Calculated properties

TaWS2Se2, Sb substituting for Se (next to 1 Ta and 2 W) in a sheet, 1 in 12 by DFT-PBEsol => density of electronic states g(E) within roughly 0.4 eV on either side of the Fermi level 0.454 states/eV per atom
Ga1 La2 Ni2 (C2/c, no. 15), In on the Ga site (InGa), 1/6 substitution by r²SCAN+SOC => density of electronic states g(E) within roughly 0.4 eV on either side of the Fermi level 0.710 states/eV per atom
Ti3Se4 (P63/m), Y substituting for Ti, 1 in 12 by DFT-PBEsol => density of electronic states g(E) within roughly 0.4 eV on either side of the Fermi level 0.601 states/eV per atom
Cr1 Ru5 (P-62m, no. 189) by revTPSS => density of electronic states g(E) within roughly 0.4 eV on either side of the Fermi level 0.931 states/eV per atom
In1 Ta3 (Pm-3n, no. 223) by r²SCAN+SOC => density of electronic states g(E) within roughly 0.4 eV on either side of the Fermi level 1.180 states/eV per atom
Ag2SnAsSe4 (P1) by DFT (LDA) => density of electronic states g(E) within roughly 0.4 eV on either side of the Fermi level 0.388 states/eV per atom
Ga2 Si1 V5 (Fmmm, no. 69), neutral Ga-site vacancy (v<sub>Ga</sub>), 32-atom supercell by DFT-PBEsol => density of electronic states g(E) within roughly 0.4 eV on either side of the Fermi level 0.702 states/eV per atom
Cu1 Ru4 Ta3 (Pmmm, no. 47), neutral Cu-on-Ta antisite defect (CuTa) (8-fold site), 32-atom supercell by r²SCAN+D3(BJ)-ATM => density of electronic states g(E) within roughly 0.4 eV on either side of the Fermi level 0.459 states/eV per atom
In3 Pt1 Ti12 (P4/mmm, no. 123), neutral Ti-site vacancy (VTi) (site 1 of 5), 32-atom supercell by DFT-r2SCAN => density of electronic states g(E) within roughly 0.4 eV on either side of the Fermi level 1.241 states/eV per atom
Ir2 Ni1 Sc3 Sn3 (P31m, no. 157), neutral Sc-on-Ir antisite defect (ScIr), 27-atom supercell by AM05 => density of electronic states g(E) within roughly 0.4 eV on either side of the Fermi level 0.442 states/eV per atom
Pt6 Sc1 Zn1 (P4/mmm, no. 123), Ga on the Zn site (GaZn), 1/4 substitution by DFT-HSE06 => density of electronic states g(E) within roughly 0.4 eV on either side of the Fermi level 0.523 states/eV per atom
Ba2 Ge1 Pt6 Sn1 (C2/m, no. 12), neutral Ge-on-Pt antisite defect (GePt) (site 2 of 2), 30-atom supercell by DFT-r2SCAN => density of electronic states g(E) within roughly 0.4 eV on either side of the Fermi level 0.376 states/eV per atom